First-principles data

* N vacancy near the interface of Si3N4 on the polar faces of GaN, a-Si3N4/GaN(0001) Ga-face, interface 1, 1.2 Å into the a-Si3N4: HISS (remark: one site in one model; the same calculation in HSE06 missed its lab check) +3/+1 CTL relative to the GaN VBM 1.26 eV, +1/0 CTL relative to the GaN VBM 3.15 eV, 0/-1 CTL relative to the GaN VBM 3.35 eV